DFT results

HfNb2Mo(114) (#71) by r²SCAN → specific surface energy 2.50 J m-2
TaN (P-62m), (10-11) surface by r²SCAN → specific surface energy 2.58 J m-2
PtBe8Ge7As16(114) (#82) by r²SCAN → specific surface energy 0.90 J m-2
CdZn3O4 (I-42m), (114) surface by r²SCAN → specific surface energy 1.29 J m-2